DFT results

Compound; System; Functional; Remark; Result
a free-standing (101) film of 6 cation layers cut from rutile (P42/mnm) GeO2; 2×1 cell, with 1 × (O replaced by 2 Cl) on each face per 46 Å² cell; r2SCAN+rVV10; not checked against measurements; "⟨q_Bader⟩ of cations in cation layer 1 (numbered from the higher-E_vac side) 2.42 e; ⟨q_Bader⟩ of cations in cation layer 2 (numbered from the higher-E_vac side) 2.58 e; ⟨q_Bader⟩ of cations in cation layer 3 (numbered from the higher-E_vac side) 2.59 e; ⟨q_Bader⟩ of cations in cation layer 4 (numbered from the higher-E_vac side) 2.59 e; ⟨q_Bader⟩ of cations in cation layer 5 (numbered from the higher-E_vac side) 2.58 e; ⟨q_Bader⟩ of cations in cation layer 6 (numbered from the higher-E_vac side) 2.42 e"
a free-standing (110) film of 4 cation layers cut from rutile (P42/mnm) SnO2; 2×1 cell, with 4 HF taken up on each face per 43 Å² cell; r2SCAN+rVV10; not checked against measurements; "mean Bader charge of the cations in cation layer 1, counted inward from the surface and averaged over the two faces 2.62 e; mean Bader charge of the cations in cation layer 2, counted inward from the surface and averaged over the two faces 2.60 e"
a free-standing (0001) film of 6 cation layers cut from wurtzite (P63mc) GaN; 2×2 cell, with 2 × (OH⁻ added on the positive face and H⁺ added on the negative face) per 35 Å² cell; r2SCAN+rVV10; not checked against measurements; "avg. cation Bader charge, cation layer no. 1 from positive polar face 1.65 e; avg. cation Bader charge, cation layer no. 2 from positive polar face 1.63 e; avg. cation Bader charge, cation layer no. 3 from positive polar face 1.63 e; avg. cation Bader charge, cation layer no. 4 from positive polar face 1.63 e; avg. cation Bader charge, cation layer no. 5 from positive polar face 1.63 e; avg. cation Bader charge, cation layer no. 6 from positive polar face 1.64 e"
vacuum-separated Hf0.5Zr0.5O2 (100) slab containing 6 cation planes and constructed from the nonpolar orthorhombic structure (space group Pbcn); indexed on a 4.9 × 5.7 × 5.2 Å cell, Hf and Zr in alternate planes, with 1 HF taken up on each face per 30 Å² cell; r2SCAN+rVV10; not checked against measurements; "mean Bader charge of the cations in cation layer 1, counted inward from the surface and averaged over the two faces 2.65 e; mean Bader charge of the cations in cation layer 2, counted inward from the surface and averaged over the two faces 2.67 e; mean Bader charge of the cations in cation layer 3, counted inward from the surface and averaged over the two faces 2.68 e"